LiTeO3 (R3) | r2SCAN+rVV10 | mass density: 5.42 g/cc | E_hull (compound itself excluded from the hull): 84 meV per atom | cohesive energy of the solid: 4.00 eV atom⁻¹
Ag2Mn(CO3)2 (R-3) | r2SCAN+U+rVV10 | mass density: 5.20 g/cc | E_hull (compound itself excluded from the hull): 30 meV per atom
Al2OsRu2Ti (P-3m1) | r²SCAN | mass density: 9.95 g/cc | E_hull (compound itself excluded from the hull): 19 meV per atom | cohesive energy of the solid: 6.16 eV atom⁻¹ | DOS at EF: 0.70 per eV per atom
CaZn3Al2 (P6/mmm) | r²SCAN | mass density: 4.45 g/cc | cohesive energy of the solid: 2.52 eV atom⁻¹ | DOS at EF: 0.308 per eV per atom
Al6GaSb7 (P63) | r2SCAN+rVV10 | mass density: 4.42 g/cc | E_hull (compound itself excluded from the hull): 9 meV per atom | cohesive energy of the solid: 3.44 eV atom⁻¹
Ge3N4 (I-43d) | r²SCAN | mass density: 5.77 g/cc | E_hull (compound itself excluded from the hull): 58 meV per atom | cohesive energy of the solid: 4.50 eV atom⁻¹ [experiment: Ge3N4 (phase not stated): density = 5.25 g/cm³ (300 K)]
Os3Ru13Th2La6 (R-3m) | r²SCAN | mass density: 11.62 g/cc | E_hull (compound itself excluded from the hull): 39 meV per atom | cohesive energy of the solid: 6.08 eV atom⁻¹ | DOS at EF: 0.81 per eV per atom
Co5Ge (P4/mmm) | r²SCAN | mass density: 8.96 g/cc | E_hull (compound itself excluded from the hull): 74 meV per atom | cohesive energy of the solid: 4.55 eV atom⁻¹ | DOS at EF: 0.66 per eV per atom
Ni5Pr (P6/mmm) | r²SCAN | mass density: 8.67 g/cc | E_hull (compound itself excluded from the hull): -35 meV per atom | DOS at EF: 0.72 per eV per atom [experiment: density = 8.55 g/cm³ (CaCu5 type, X-ray density from lattice constants)]
Ca2LaCd2Ge2O12As (I41/acd) | r²SCAN | mass density: 5.39 g/cc | E_hull (compound itself excluded from the hull): 31 meV per atom | cohesive energy of the solid: 5.04 eV atom⁻¹
FeLa2O4 (I4/mmm) | r²SCAN | mass density: 6.42 g/cc | E_hull (compound itself excluded from the hull): 42 meV per atom | cohesive energy of the solid: 6.45 eV atom⁻¹
RhNaSi (Pnma) | r²SCAN | mass density: 5.24 g/cc | E_hull (compound itself excluded from the hull): 104 meV per atom | cohesive energy of the solid: 4.23 eV atom⁻¹ | DOS at EF: 0.30 per eV per atom
AlZn (P-6m2) | r²SCAN | mass density: 4.96 g/cc | E_hull (compound itself excluded from the hull): 84 meV per atom | cohesive energy of the solid: 2.45 eV atom⁻¹ | DOS at EF: 0.34 per eV per atom
beta-MoB2 (R-3m) | r²SCAN | mass density: 7.14 g/cc | E_hull (compound itself excluded from the hull): -51 meV per atom | cohesive energy of the solid: 6.45 eV atom⁻¹ | DOS at EF: 0.30 per eV per atom [experiment: density = 7.12 g/cm³ (rhomb); MoB2 (phase not stated): cohesive energy = 446.1 kcal/mol (derived from formation enthalpy at 298 K)]
Pt5SnBi (I4/mmm) | r²SCAN | mass density: 17.52 g/cc | E_hull (compound itself excluded from the hull): 18 meV per atom | cohesive energy of the solid: 5.14 eV atom⁻¹ | DOS at EF: 0.47 per eV per atom
GaInO3 (Pnma) | LDA | mass density: 7.54 g/cc | E_hull (compound itself excluded from the hull): 46 meV per atom